First-principles data

monoclinic HfO₂, C(O)–Sn(Hf), on O bonded to 3 Hf at 2.08 Å on average, magnetization 0 μB per cell at charge +2 and 1 μB per cell at charge +1, not the lowest-energy form at charge +2
functional: r2SCAN meta-GGA
remark: a lower electronic state was found; one charge is never the lowest (negative U); the host also self-traps holes; such energies were too low in their lab check
vertical PL energy, valence band hole captured by the defect at q = +1: 0.36 eV
vertical optical transition energy for hole ionization at q = +2: 2.87 eV